DFT results

| Formula | Space group | Case | Method | Remark | Result |
|---|---|---|---|---|---|
| quartz (SiO2) | P3221 | Cu_Si | DD-RSH-CAM | - | distance from the Cu atom to its nearest neighbour, O (charge +1) 1.76 Å; displacement of the Cu atom from the lattice site (charge +1) 0.25 Å; distance from the Cu atom to its nearest neighbour, O (charge 0) 1.73 Å; displacement of the Cu atom from the lattice site (charge 0) 0.14 Å; distance from the Cu atom to its nearest neighbour, O (charge -1) 1.78 Å; displacement of the Cu atom from the lattice site (charge -1) 0.19 Å |
| rutile (TiO2) | - | Cu_Ti | r2SCAN meta-GGA | - | distance from the Cu atom to its nearest neighbour, O (charge -1) 1.97 Å; displacement of the Cu atom from the lattice site (charge -1) 0.00 Å |
| tetragonal TiBaO3 | P4mm | Cu_Ba | DD-RSH-CAM | the perfect host is probably unstable at 0 K | distance from the Cu atom to its nearest neighbour, O (charge +1) 1.84 Å; displacement of the Cu atom from the lattice site (charge +1) 1.52 Å; distance from the Cu atom to its nearest neighbour, O (charge 0) 1.95 Å; displacement of the Cu atom from the lattice site (charge 0) 1.38 Å; distance from the Cu atom to its nearest neighbour, O (charge -1) 2.21 Å; displacement of the Cu atom from the lattice site (charge -1) 0.93 Å |
| bixbyite In2O3 | - | Cu_i | r2SCAN meta-GGA | - | distance from the Cu atom to its nearest neighbour, O (charge +3) 2.07 Å; distance from the Cu atom to its nearest neighbour, O (charge +2) 2.04 Å; distance from the Cu atom to its nearest neighbour, O (charge +1) 1.90 Å |
| cubic Y2O3 | Ia-3 | interstitial Cu | r2SCAN meta-GGA | the guest may have taken a host atom's site | distance from the Cu atom to its nearest neighbour, O (charge -1) 2.01 Å |
| α-Al2O3 | R-3c | Cu_i | DD-RSH-CAM | this charge state isn't settled | distance from the Cu atom to its nearest neighbour, O (charge -2) 2.03 Å |
| sinoite (Si2ON2) | - | Cu_i | DD-RSH-CAM | - | distance from the Cu atom to its nearest neighbour, O (charge +3) 2.01 Å; distance from the Cu atom to its nearest neighbour, N (charge +2) 2.14 Å; distance from the Cu atom to its nearest neighbour, N (charge +1) 2.31 Å; distance from the Cu atom to its nearest neighbour, O (charge -1) 2.16 Å |
| rhombohedral NbLiO3 | R3c | Cu_Li | HSE06 hybrid DFT | - | distance from the Cu atom to its nearest neighbour, O (charge +4) 1.86 Å; displacement of the Cu atom from the lattice site (charge +4) 0.28 Å; distance from the Cu atom to its nearest neighbour, O (charge +3) 1.86 Å; displacement of the Cu atom from the lattice site (charge +3) 0.27 Å; distance from the Cu atom to its nearest neighbour, O (charge +2) 1.98 Å; displacement of the Cu atom from the lattice site (charge +2) 0.22 Å |
| rutile SnO2 | - | Cu_i | DD-RSH-CAM | this charge state isn't settled | distance from the Cu atom to its nearest neighbour, O (charge +3) 1.84 Å; distance from the Cu atom to its nearest neighbour, O (charge +2) 1.84 Å |
| monoclinic HfO2 | P21/c | Cu on Hf's site | DD-RSH-CAM | - | distance from the Cu atom to its nearest neighbour, O (charge +3) 1.75 Å; displacement of the Cu atom from the lattice site (charge +3) 0.90 Å; distance from the Cu atom to its nearest neighbour, O (charge +1) 1.90 Å; displacement of the Cu atom from the lattice site (charge +1) 0.61 Å; distance from the Cu atom to its nearest neighbour, O (charge -2) 1.90 Å; displacement of the Cu atom from the lattice site (charge -2) 0.63 Å |
| B-Ta2O5 | C2/c | Cu_Ta | r2SCAN meta-GGA | this charge state isn't settled | distance from the Cu atom to its nearest neighbour, O (charge +4) 1.86 Å; displacement of the Cu atom from the lattice site (charge +4) 0.57 Å |
| MgAl2O4 spinel | Fd-3m | Cu on Mg's site | HSE06 hybrid DFT | - | distance from the Cu atom to its nearest neighbour, O (charge +1) 1.87 Å; displacement of the Cu atom from the lattice site (charge +1) 0.05 Å; distance from the Cu atom to its nearest neighbour, O (charge 0) 1.92 Å; displacement of the Cu atom from the lattice site (charge 0) 0.02 Å; distance from the Cu atom to its nearest neighbour, O (charge -1) 2.02 Å; displacement of the Cu atom from the lattice site (charge -1) 0.01 Å |
| tetragonal perovskite TiPbO3 | - | Cu_Pb | r2SCAN meta-GGA | - | distance from the Cu atom to its nearest neighbour, O (charge +1) 1.83 Å; displacement of the Cu atom from the lattice site (charge +1) 1.41 Å; distance from the Cu atom to its nearest neighbour, O (charge 0) 1.92 Å; displacement of the Cu atom from the lattice site (charge 0) 1.33 Å; distance from the Cu atom to its nearest neighbour, O (charge -1) 2.04 Å; displacement of the Cu atom from the lattice site (charge -1) 1.50 Å |
| ZrO2 | Pca21 | Cu_i | r2SCAN meta-GGA | this charge state isn't settled | distance from the Cu atom to its nearest neighbour, O (charge -2) 2.02 Å; distance from the Cu atom to its nearest neighbour, O (charge -3) 2.01 Å |
| trigonal YOF | - | Cu_Y | r2SCAN meta-GGA | this charge state isn't settled | distance from the Cu atom to its nearest neighbour, O (charge +2) 1.79 Å; displacement of the Cu atom from the lattice site (charge +2) 0.75 Å; distance from the Cu atom to its nearest neighbour, O (charge 0) 1.81 Å; displacement of the Cu atom from the lattice site (charge 0) 0.99 Å; distance from the Cu atom to its nearest neighbour, O (charge -1) 1.92 Å; displacement of the Cu atom from the lattice site (charge -1) 0.89 Å |
| ZrHfO4 | P21 | Cu_i, ordered alloy | DD-RSH-CAM | this charge state isn't settled | distance from the Cu atom to its nearest neighbour, O (charge -2) 2.07 Å; distance from the Cu atom to its nearest neighbour, O (charge -3) 2.07 Å |